compound; symmetry; case; method; result
MnP-type nickel monosilicide; -; (100)-oriented surface, 10.2 Å thin film; DFT (PBEsol); "mean distance to the nearest neighbour 2.264 Å; distance between the film's outermost nuclei 9.209 Å; shortest distance between two atoms 2.227 Å"
LiNiOS; P3m1; (11-20)-oriented surface, 7.5 Å thin film; DFT (PBEsol); "mean distance to the nearest neighbour 1.929 Å; distance between the film's outermost nuclei 7.497 Å; shortest distance between two atoms 1.791 Å"
Cs3BrI2; Cmmm; (100)-oriented surface, 15.7 Å thin film; DFT (PBEsol); "mean distance to the nearest neighbour 3.761 Å; distance between the film's outermost nuclei 12.71 Å; shortest distance between two atoms 3.698 Å"
FeCrSi2; P21; (001)-oriented surface, 9.0 Å thin film; DFT (PBEsol); "mean distance to the nearest neighbour 2.273 Å; distance between the film's outermost nuclei 8.156 Å; shortest distance between two atoms 2.218 Å"
HfSnO4; C2/m; (100)-oriented surface, 10.5 Å thin film; DFT (PBE); "mean distance to the nearest neighbour 2.062 Å; distance between the film's outermost nuclei 8.873 Å; shortest distance between two atoms 2.042 Å"
WPb2; P6222; (0001)-oriented surface, 5.0 Å thin film; DFT (PBEsol); "mean distance to the nearest neighbour 2.793 Å; distance between the film's outermost nuclei 3.222 Å; shortest distance between two atoms 2.793 Å"
Zr2N2O; Pnma; (001)-oriented surface, 4.2 Å thin film; DFT (PBEsol); "mean distance to the nearest neighbour 1.967 Å; distance between the film's outermost nuclei 3.509 Å; shortest distance between two atoms 1.942 Å"
Sn2STe; R-3m; (11-20)-oriented surface, 4.3 Å thin film; DFT (PBEsol); "mean distance to the nearest neighbour 2.696 Å; distance between the film's outermost nuclei 2.069 Å; shortest distance between two atoms 2.612 Å"
TiTaGe2Si2; C2; (100)-oriented surface, 8.5 Å thin film; DFT (PBEsol); "mean distance to the nearest neighbour 2.555 Å; distance between the film's outermost nuclei 6.770 Å; shortest distance between two atoms 2.522 Å"
cobalt monoboride (CoB); Pnma; (100)-oriented surface, 10.2 Å thin film; DFT (PBEsol); "mean distance to the nearest neighbour 1.929 Å; distance between the film's outermost nuclei 9.090 Å; shortest distance between two atoms 1.806 Å"
AgAl3; P-6m2; (11-20) surface, 7.2 Å film; DFT (PBEsol); "mean distance to the nearest neighbour 2.689 Å; distance between the film's outermost nuclei 5.667 Å; shortest distance between two atoms 2.677 Å"
Co3Ga; P63/mmc; (0001)-oriented surface, 4.0 Å thin film; DFT (PBEsol); "mean distance to the nearest neighbour 2.399 Å; distance between the film's outermost nuclei 2.498 Å; shortest distance between two atoms 2.357 Å"
orthorhombic tungsten ditelluride; -; two-dimensional structure, number of layers: 1; PBE+D3(BJ); "mean distance to the nearest neighbour 2.749 Å; height between the outermost atoms 4.197 Å; lattice constant a 3.452 Å; lattice constant b 6.265 Å"
TiWSi4; F222; (110)-oriented surface, 8.1 Å thin film; DFT (PBEsol); "mean distance to the nearest neighbour 2.476 Å; distance between the film's outermost nuclei 7.310 Å; shortest distance between two atoms 2.424 Å"
NbSe2; R-3m; sheet, 2 layers; PBE+D3(BJ); "mean distance to the nearest neighbour 2.595 Å; height between the outermost atoms 9.738 Å; mean spacing of the layers 6.352 Å"
B33 ZrNi; -; (010)-oriented surface, 5.0 Å thin film; DFT (PBE); "mean distance to the nearest neighbour 2.606 Å; distance between the film's outermost nuclei 2.629 Å; shortest distance between two atoms 2.555 Å"
WMo; Imma; (010)-oriented surface, 4.4 Å thin film; DFT (PBEsol); "mean distance to the nearest neighbour 2.565 Å; distance between the film's outermost nuclei 2.052 Å; shortest distance between two atoms 2.565 Å"
Zr3Ti2VC6; C2/m; (010)-oriented surface, 14.3 Å thin film; DFT (PBE); "mean distance to the nearest neighbour 2.142 Å; distance between the film's outermost nuclei 12.71 Å; shortest distance between two atoms 1.998 Å"
cobalt (Co); Fm-3m; (110)-oriented surface, 4.9 Å thin film; DFT (PBEsol); "mean distance to the nearest neighbour 2.362 Å; distance between the film's outermost nuclei 3.413 Å; shortest distance between two atoms 2.362 Å"
TaSSe; P21/m; two-dimensional structure, 2 monolayers; PBE+D3(BJ); "mean distance to the nearest neighbour 2.502 Å; height between the outermost atoms 9.576 Å; mean spacing of the layers 6.199 Å"
MnP-type PtGe; Pnma; (100) surface, 5.8 Å film; DFT (PBE); "mean distance to the nearest neighbour 2.504 Å; distance between the film's outermost nuclei 4.935 Å; shortest distance between two atoms 2.493 Å"
rutile vanadium dioxide; P42/mnm; (100)-oriented surface, 9.1 Å thin film; DFT (PBEsol); "mean distance to the nearest neighbour 1.831 Å; distance between the film's outermost nuclei 8.783 Å; shortest distance between two atoms 1.746 Å"
diphosphorus triselenide (P2Se3); P21/c; two-dimensional structure, number of layers: 1; PBE+D3(BJ); "mean distance to the nearest neighbour 2.300 Å; height between the outermost atoms 2.788 Å; lattice constant a 4.310 Å; lattice constant b 11.46 Å"
Sc2InN3; Immm; (010)-oriented surface, 4.5 Å thin film; DFT (PBEsol); "mean distance to the nearest neighbour 2.186 Å; distance between the film's outermost nuclei 2.473 Å; shortest distance between two atoms 2.142 Å"